At the HSE06 level, Mg_La in cubic lanthana in Ia-3 (site 8a, first coordination shell 6 × O, average site–O distance 2.45 Å) shows a r_min(Mg–O), charge state q = +2 of 1.99 Å, an off-center distance of the Mg dopant, charge state +2 of 0.73 Å, a r_min(Mg–O), charge state q = +1 of 2.07 Å, an off-center distance of the Mg dopant, charge state +1 of 0.54 Å, a r_min(Mg–O), charge state q = -1 of 2.12 Å and an off-center distance of the Mg dopant, charge state -1 of 0.34 Å.